Simulation summary

SnSi5Ge6 in Pmm2, neutral Si vacancy (site 3 of 3), 24-atom cell; GGA-PBE (remark: doubtful); net spin magnetization integrated over the cell: 0.237 μB; largest on-site spin moment: 0.025 μB